Calculated properties

hexagonal In2GaAlO6 [#187], ε_[0001] = +2.25%, uniaxial | PBEsol | calculated band gap 1.72 eV